crystal; symmetry; theory; ΔE_f [eV atom⁻¹]
InNaSiF6; P312, trigonal; r2SCAN; -3.02